Computed values

r2SCAN+rVV10 predicts that a slab model of the monoclinic HfO2 (100) surface (P21/c, free-standing, 6 cation layers) (4 H2O(ads) per side per cell, cell area 27 Å²) (remark: not checked against measurements) has a surface stress along the cell's 5.18 Å edge (positive if tensile) of -2.21 N/m, a surface stress perpendicular to the cell's 5.18 Å edge (positive if tensile) of 0.09 N/m and a magnitude of the shear surface stress along the cell's 5.18 Å edge of 0.00 N/m.